First-principles data

SnZnCu₂SeS₃ (space group P1, triclinic), N substituting for S, site 1a at 0.11 0.65 0.74 by HSE06 (remark: further charges may be stable) → (1-/0) acceptor level above the valence band 0.30 eV, (1-/0) acceptor level below the conduction band 0.86 eV
KNa₂O₂H (space group I4mm, tetragonal), vacant H site by HSE06 → (0/1+) donor level above the valence band 1.00 eV, (0/1+) donor level below the conduction band 2.85 eV, (1-/0) acceptor level above the valence band 1.12 eV, (1-/0) acceptor level below the conduction band 2.72 eV